formula  symmetry  system  theory  remark  ΔE with respect to the FM-start solution [meV per Ni atom]
LaNiO₆Br  P312  spiral magnetic structure, 120° turn angle  HSE06  doubtful: the k-mesh, or the interpolation on it, may be too coarse  -9.117
BaNi₄InO₇  F-43m  ↑↑↓↓ spin order  PBEsol  doubtful  36.45
La₂NiPtO₆  C2/m  spiral magnetic structure, 120° turn angle  HSE06  doubtful: the k-mesh, or the interpolation on it, may be too coarse  -7.481
Cu₂NiO₂  C2/c  ↑↑↓↓ spin order  r2SCANh  doubtful: the k-mesh, or the interpolation on it, may be too coarse  8.094
NiO  I4/mmm  spins up-up-down  MS-PBEl  doubtful  -135.6